Calculated properties

Sn3Mg5Cs2 in I4/mmm, No. 139 was studied in r2SCAN, where its average QTAIM atomic volume of Cs equals 43.6 Å3, its average QTAIM atomic volume of Mg equals 8.8 Å3 and its average QTAIM atomic volume of Sn equals 61.3 Å3.

In12PdY4 in Im-3m, No. 229 was studied in r2SCAN, where its average QTAIM atomic volume of Y equals 17.9 Å3, its average QTAIM atomic volume of Pd equals 21.6 Å3 and its average QTAIM atomic volume of In equals 26.4 Å3.

Within r²SCAN+rVV10, AgRb6Cl5 in C2/m, No. 12 is found to have an average QTAIM atomic volume of Rb of 29.5 Å3, an average QTAIM atomic volume of Ag of 51.9 Å3 and an average QTAIM atomic volume of Cl of 40.8 Å3.

Cr5Te2Se6 in C2/m, No. 12 was studied in r2SCAN, where its average QTAIM atomic volume of Cr equals 11.0 Å3, its average QTAIM atomic volume of Te equals 32.4 Å3 and its average QTAIM atomic volume of Se equals 27.4 Å3.

CaNi4As2 in P42/mnm was studied in r2SCAN, where its average QTAIM atomic volume of Ca equals 12.0 Å3, its average QTAIM atomic volume of Ni equals 12.3 Å3 and its average QTAIM atomic volume of As equals 18.2 Å3.

C22H20B2F8N4 in P-1, No. 2 was studied in r²SCAN+rVV10, where its average QTAIM atomic volume of C equals 10.0 Å3, its average QTAIM atomic volume of H equals 5.5 Å3, its average QTAIM atomic volume of B equals 1.0 Å3, its average QTAIM atomic volume of N equals 14.1 Å3 and its average QTAIM atomic volume of F equals 15.9 Å3.

AlZn4Cu4 in I4/mmm, No. 139 was studied in r2SCAN, where its average QTAIM atomic volume of Cu equals 13.1 Å3, its average QTAIM atomic volume of Zn equals 13.2 Å3 and its average QTAIM atomic volume of Al equals 9.7 Å3.

MnRb2F5 in P4/mmm, No. 123 was studied in r²SCAN+U, where its average QTAIM atomic volume of Rb equals 25.6 Å3, its average QTAIM atomic volume of Mn equals 7.4 Å3 and its average QTAIM atomic volume of F equals 15.6 Å3.

Within r2SCAN, Rh2Te3 in R-3c is found to have an average QTAIM atomic volume of Rh of 18.1 Å3 and an average QTAIM atomic volume of Te of 26.6 Å3.

Within r²SCAN+U, orthorhombic lead manganese tungstate in Pnma, No. 62 is found to have an average QTAIM atomic volume of Pb of 20.7 Å3, an average QTAIM atomic volume of Mn of 9.9 Å3, an average QTAIM atomic volume of W of 8.7 Å3 and an average QTAIM atomic volume of O of 13.0 Å3.

Within r²SCAN+rVV10, C12H12O4 in C2/m is found to have an average QTAIM atomic volume of C of 8.3 Å3, an average QTAIM atomic volume of H of 6.4 Å3 and an average QTAIM atomic volume of O of 15.6 Å3.

Within r²SCAN+rVV10, RuCsCl6 in R-3m, No. 166 is found to have an average QTAIM atomic volume of Cs of 34.6 Å3, an average QTAIM atomic volume of Ru of 11.8 Å3 and an average QTAIM atomic volume of Cl of 29.6 Å3.

Within r²SCAN+rVV10, NpIn3Y2Te6 in C2/m, No. 12 is found to have an average QTAIM atomic volume of Y of 16.8 Å3, an average QTAIM atomic volume of In of 29.7 Å3, an average QTAIM atomic volume of Np of 23.9 Å3 and an average QTAIM atomic volume of Te of 43.2 Å3.

Within r2SCAN, Cu2Fe2Zr3P4 in P-3m1, No. 164 is found to have an average QTAIM atomic volume of Zr of 13.7 Å3, an average QTAIM atomic volume of Fe of 11.8 Å3, an average QTAIM atomic volume of Cu of 12.8 Å3 and an average QTAIM atomic volume of P of 18.6 Å3.

AlZr4Si in I422, No. 97 was studied in r2SCAN, where its average QTAIM atomic volume of Zr equals 19.1 Å3, its average QTAIM atomic volume of Al equals 19.6 Å3 and its average QTAIM atomic volume of Si equals 25.2 Å3.

Al2Ca5P6 in Pbam, No. 55 was studied in r2SCAN, where its average QTAIM atomic volume of Ca equals 13.6 Å3, its average QTAIM atomic volume of Al equals 7.0 Å3 and its average QTAIM atomic volume of P equals 33.9 Å3.

Ti4YN6 in Cmcm, No. 63 was studied in r2SCAN, where its average QTAIM atomic volume of Y equals 11.8 Å3, its average QTAIM atomic volume of Ti equals 7.5 Å3 and its average QTAIM atomic volume of N equals 12.3 Å3.

AlIn3Ca3 in C2/m, No. 12 was studied in r2SCAN, where its average QTAIM atomic volume of Ca equals 16.5 Å3, its average QTAIM atomic volume of In equals 42.0 Å3 and its average QTAIM atomic volume of Al equals 23.9 Å3.

MnFeN2 in I-42d was studied in r2SCAN, where its average QTAIM atomic volume of Mn equals 9.0 Å3, its average QTAIM atomic volume of Fe equals 9.7 Å3 and its average QTAIM atomic volume of N equals 12.2 Å3.

Within r2SCAN, RhCo2Sc5 in I4/mcm, No. 140 is found to have an average QTAIM atomic volume of Sc of 12.6 Å3, an average QTAIM atomic volume of Co of 23.5 Å3 and an average QTAIM atomic volume of Rh of 37.3 Å3.

Within r²SCAN+U, nickel(III) phosphate in C2, No. 5 is found to have an average QTAIM atomic volume of Ni of 10.1 Å3, an average QTAIM atomic volume of P of 2.7 Å3 and an average QTAIM atomic volume of O of 15.3 Å3.

Rb3ScBi2 in Ibam was studied in r²SCAN+rVV10, where its average QTAIM atomic volume of Rb equals 34.8 Å3, its average QTAIM atomic volume of Sc equals 15.0 Å3 and its average QTAIM atomic volume of Bi equals 70.3 Å3.

TiInCuSe2S in Cmcm, No. 63 was studied in r2SCAN, where its average QTAIM atomic volume of Cu equals 12.2 Å3, its average QTAIM atomic volume of In equals 24.0 Å3, its average QTAIM atomic volume of Ti equals 9.8 Å3, its average QTAIM atomic volume of Se equals 27.7 Å3 and its average QTAIM atomic volume of S equals 21.8 Å3.

ScAu2In in Fm-3m was studied in r2SCAN, where its average QTAIM atomic volume of Sc equals 10.9 Å3, its average QTAIM atomic volume of Au equals 24.0 Å3 and its average QTAIM atomic volume of In equals 17.6 Å3.

SnGaCu in R-3m, No. 166 was studied in r2SCAN, where its average QTAIM atomic volume of Cu equals 15.3 Å3, its average QTAIM atomic volume of Ga equals 17.9 Å3 and its average QTAIM atomic volume of Sn equals 23.7 Å3.

Within r2SCAN, Ga2Dy in P6/mmm, No. 191 is found to have an average QTAIM atomic volume of Dy of 18.1 Å3 and an average QTAIM atomic volume of Ga of 21.8 Å3.

Y4Te3Se in Cmmm was studied in r²SCAN+rVV10, where its average QTAIM atomic volume of Y equals 17.1 Å3, its average QTAIM atomic volume of Te equals 40.3 Å3 and its average QTAIM atomic volume of Se equals 32.4 Å3.

BiRb3Sb2O6 in P-3m1, No. 164 was studied in r2SCAN, where its average QTAIM atomic volume of Rb equals 25.5 Å3, its average QTAIM atomic volume of Bi equals 17.3 Å3, its average QTAIM atomic volume of Sb equals 27.8 Å3 and its average QTAIM atomic volume of O equals 16.8 Å3.

Ti2MoRu in P4/mmm was studied in r2SCAN, where its average QTAIM atomic volume of Ti equals 9.8 Å3, its average QTAIM atomic volume of Mo equals 20.2 Å3 and its average QTAIM atomic volume of Ru equals 20.4 Å3.

Bi2Pd5Sb2 in C2/m, No. 12 was studied in r2SCAN, where its average QTAIM atomic volume of Pd equals 18.5 Å3, its average QTAIM atomic volume of Bi equals 23.3 Å3 and its average QTAIM atomic volume of Sb equals 19.8 Å3.

Within r2SCAN, Ni5As4 in C2/m is found to have an average QTAIM atomic volume of Ni of 11.1 Å3 and an average QTAIM atomic volume of As of 18.6 Å3.

FeUAs2 in P4/nmm, No. 129 was studied in r2SCAN, where its average QTAIM atomic volume of U equals 20.1 Å3, its average QTAIM atomic volume of Fe equals 12.6 Å3 and its average QTAIM atomic volume of As equals 21.3 Å3.